First-principles data

We ran r²SCAN+rVV10 on claudetite I (As<sub>2</sub>O<sub>3</sub>) and found that its calculated least direct gap is 4.36 eV. As measured, As2O3 (P21/c) has a band gap of 4.0 eV (monoclinic).

We ran r²SCAN on Hf2NiCu3 in P4mm and found that its unscreened plasma energy of free electrons is 3.54 eV, its least unscreened plasma energy over polarisations is 2.14 eV, its lowest plasmon is 12.55 eV, its sunlight absorbed by an opaque piece is 50 %, its daylight through a 10 nm film is 22 % and its width of hyperbolic range is 0.00 eV.

We ran r²SCAN on Fe2RhIr in P4/mmm and found that its mean Bader basin volume (Fe) is 9.6 Å³, its mean Bader basin volume (Rh) is 15.9 Å³ and its mean Bader basin volume (Ir) is 18.1 Å³.

We ran r²SCAN on Pt5CuAg2 in I4/mmm (remark: metallic, and in good metals electrons carry most of the heat) and found that its electronic thermal conductivity by Wiedemann Franz at 300 K is 93 W/(m K), its bulk over shear modulus is 3.50, its longitudinal sound speed is 4.01 km/s, its transverse sound speed is 1.83 km/s, its mean sound speed is 2.06 km/s, its Debye temperature is 247 K and its minimum lattice thermal conductivity is 0.69 W/(m K).

We ran r²SCAN on Ti<sub>5</sub>TaN<sub>6</sub> in C2/m and found that its volume is 9.7 Å³ per atom.

When Ca<sub>2</sub>Pd<sub>2</sub>Ge<sub>3</sub> in Cmcm is calculated with r²SCAN, the mean Bader basin volume (Ca) is 13.4 Å³, the mean Bader basin volume (Pd) is 20.8 Å³ and the mean Bader basin volume (Ge) is 23.0 Å³.

We ran r²SCAN on ordered Y<sub>2</sub>Mg<sub>0.5</sub>Zn<sub>0.5</sub> in P4/mmm and found that its net magnetic moment is 0.00 μB per atom.

We ran r²SCAN+U on NiGaTeO<sub>6</sub> in P-31c and found that its formation energy is -1.29 eV per atom.

We ran r²SCAN+U on SrPb<sub>2</sub>NpO<sub>6</sub> in R3 and found that its other spins edge below the valence band top is 0.03 eV and its other spins edge above the conduction band bottom is 0.14 eV.

We ran r²SCAN+rVV10 on C<sub>7</sub>H<sub>6</sub>AgF<sub>3</sub>N<sub>2</sub>O<sub>2</sub> in P-1 and found that its calculated band gap is 2.97 eV.

When C<sub>13</sub>H<sub>12</sub>N<sub>4</sub>O<sub>4</sub> in P2<sub>1</sub> is calculated with r²SCAN+rVV10, the electron mass (along a) is 3.7 m_e.

When NiAu<sub>6</sub>Zn<sub>12</sub> in R-3m is calculated with r²SCAN, the mean Bader basin volume (Ni) is 11.3 Å³, the mean Bader basin volume (Au) is 21.2 Å³ and the mean Bader basin volume (Zn) is 13.4 Å³.